Computed values

Crystal & System & Functional & Remark & Result \\
\hline
clean Ru(0001) & reaction Ru(EtCp)2 → C14H17Ru* + H* (by C-H scission; Ru(EtCp)2 = bis(ethylcyclopentadienyl)ruthenium) at a full inhibitor layer of FC6H4NH2 (bound by FC6H4NH2 → C6H5NF* + ½ H2; 2.5 per nm²), surface cell area 1.57 nm², p = 10 Pa & transition-state theory on r²SCAN+rVV10 & not checked against measurements; assumes that the H is carried off; with estimated vibrations & log10 of the net rate per site in s⁻¹, ignoring competing reactions (150 °C) -3.8; log10 of the net rate per site in s⁻¹, ignoring competing reactions (250 °C) -3.4; log10 of the net rate per site in s⁻¹, ignoring competing reactions (350 °C) -3.1 \\
clean Mo(110) & reaction [C6H17N2Si]* + Mo(MeCp)(CO)2(NO) → [C6H17N2Si]Mo(MeCp)(CO)(NO)* + CO (Mo(MeCp)(CO)2(NO) = dicarbonyl(methylcyclopentadienyl)(nitrosyl)molybdenum) at a full inhibitor layer of bis(dimethylamino)dimethylsilane (bound by SiMe2(NMe2)2 → SiC6H17N2* + ½ H2; 2.0 per nm²), surface cell area 1.54 nm², p = 10 Pa & transition-state theory on rev-vdW-DF2//r²SCAN+rVV10 & not checked against measurements; an unconfirmed saddle; the separated products may be too high; with estimated vibrations & log10 of the net rate per site in s⁻¹, ignoring competing reactions (150 °C) -24.3; log10 of the net rate per site in s⁻¹, ignoring competing reactions (250 °C) -20.5; log10 of the net rate per site in s⁻¹, ignoring competing reactions (350 °C) -17.9 \\
clean W(110) & reaction SiH3(NSi2H6) → SiH3* + NSi2H6* at a full inhibitor layer of butanethiol (bound by BuSH → C4H9S* + ½ H2; 6.1 per nm²), less one molecule per cell,, surface cell area 1.48 nm², p = 10 Pa & transition-state theory on r²SCAN+rVV10 & not checked against measurements; from a constrained structure, not a true saddle; other bonds change too; the inhibitors move aside, over an unknown barrier; the reference layer relaxed to a lower form; the top may be a constrained point on the way into the layer; with estimated vibrations & log10 of the net rate per site in s⁻¹, ignoring competing reactions (150 °C) -5.8; log10 of the net rate per site in s⁻¹, ignoring competing reactions (250 °C) -4.7; log10 of the net rate per site in s⁻¹, ignoring competing reactions (350 °C) -3.9 \\
amorphous SiO2 surface bearing 4.1 OH groups per nm² & reaction O-H* + Cu(hfac)2 → O-Cu(hfac)* + Hhfac (Cu(hfac)2 = bis(hexafluoroacetylacetonato)copper) at a full inhibitor layer of (dimethylamino)trimethylsilane (bound by SiMe3(NMe2) + H* → SiC3H9* + C2H7N; 2.8 per nm²), less one molecule per cell,, surface cell area 1.45 nm², p = 10 Pa & transition-state theory on ωB97M-V//r²SCAN+rVV10 & not checked against measurements; an unconfirmed saddle; one patch of a glass that a learned potential made; the slab has a lower form; with estimated vibrations & log10 of the net rate per site in s⁻¹, ignoring competing reactions (150 °C) -5.5; log10 of the net rate per site in s⁻¹, ignoring competing reactions (250 °C) -4.4; log10 of the net rate per site in s⁻¹, ignoring competing reactions (350 °C) -4.0 \\
a-Si3N4 with 4.3 F/nm² and 4.3 NH/nm² & reaction N-H* + Ru(dmbd)(CO)3 → N-Ru(CO)3(dmbd·H)* (Ru(dmbd)(CO)3 = tricarbonyl(2,3-dimethylbutadiene)ruthenium), surface cell area 1.16 nm², p = 10 Pa & transition-state theory on r²SCAN+rVV10 & this method missed its lab check on sticking probabilities; its edge-sharing tetrahedra may be unusually reactive; one patch of a glass that a learned potential made; the product can fall back, so it assumes a further step that takes 1 s; the slab has a lower form; with estimated vibrations & log10 of the net rate per site in s⁻¹, ignoring competing reactions (150 °C) -14.9; log10 of the net rate per site in s⁻¹, ignoring competing reactions (250 °C) -13.7; log10 of the net rate per site in s⁻¹, ignoring competing reactions (350 °C) -13.9; log10 of the net rate per site in s⁻¹, ignoring competing reactions (450 °C) -14.1 \\
amorphous MoO3 slab with 4.1 OH per nm², standing in for the native oxide on Mo, on which O-H* + MoO2Br2 → O-MoO2Br* + HBr has taken place & reaction MoO2Br* + H2 → (MoO2Br·H2)* (with its H-H bond parted), surface cell area 1.46 nm², p = 10 Pa & transition-state theory on r²SCAN+rVV10 & not checked against measurements; a structure isn't fully relaxed; one patch of a glass that a learned potential made; the path was followed in a higher electronic state; the precursor's own reaction is doubtful; with estimated vibrations & log10 of the net rate per site in s⁻¹, ignoring competing reactions (150 °C) -17.6; log10 of the net rate per site in s⁻¹, ignoring competing reactions (250 °C) -13.8; log10 of the net rate per site in s⁻¹, ignoring competing reactions (350 °C) -11.2; log10 of the net rate per site in s⁻¹, ignoring competing reactions (450 °C) -9.3 \\
amorphous HfO2 surface bearing 6.7 OH groups per nm² & reaction C3H7O* + H2O → iPrOH + OH* at a full inhibitor layer of isopropanol (bound by iPrOH + OH* → C3H7O* + H2O; 5.0 per nm²), surface cell area 1.19 nm², p = 10 Pa & transition-state theory on HSE06-D3(BJ)//r²SCAN+rVV10 & r2SCAN+rVV10 missed its lab check on layers' densities and losses; an unconfirmed saddle; one patch of a glass that a learned potential made; other bonds change too; the loss may only thin the layer; the product isn't quite the equation's; the top comes before the co-reactant splits; with estimated vibrations & log10 of the net rate per site in s⁻¹, ignoring competing reactions (150 °C) 0.3; log10 of the net rate per site in s⁻¹, ignoring competing reactions (250 °C) 0.8; log10 of the net rate per site in s⁻¹, ignoring competing reactions (350 °C) 1.2; log10 of the net rate per site in s⁻¹, ignoring competing reactions (450 °C) 1.6 \\
clean TiN(100) surface & reaction [C4H9S]* + NiCp2 → C5H5* + [C4H9S]Ni(C5H5) (NiCp2 = bis(cyclopentadienyl)nickel) at a full inhibitor layer of butanethiol (bound by BuSH → C4H9S* + ½ H2; 5.6 per nm²), surface cell area 1.78 nm², p = 10 Pa & transition-state theory on r²SCAN+rVV10 & not checked against measurements; from a constrained structure, not a true saddle; the final products' energy is unknown; the reference layer relaxed to a lower form; with estimated vibrations & log10 of the net rate per site in s⁻¹, ignoring competing reactions (150 °C) -59.8; log10 of the net rate per site in s⁻¹, ignoring competing reactions (250 °C) -48.3; log10 of the net rate per site in s⁻¹, ignoring competing reactions (350 °C) -40.5 \\